compound; space group; functional; result
tetragonal BaCa2PbO; P4/mmm; DFT-PBE; "a 5.027 Å; unit-cell edge length c 5.410 Å; crystallographic density D_x 5.352 g/cm^3; mean nearest-neighbour (NN) spacing 2.760 Å; minimum first-shell coordination distance d_min of Ca 2.514 Å; largest Ca–ligand distance in the first coordination shell 2.514 Å"
monoclinic Rb2K2Se3S3; Cm; DFT-PBE; "a 10.98 Å; unit cell dimension b 7.532 Å; unit-cell edge length c 7.805 Å; crystallographic density D_x 2.995 g/cm^3; mean nearest-neighbour (NN) spacing 2.688 Å; lattice parameter β (conventional cell) 90.58 deg"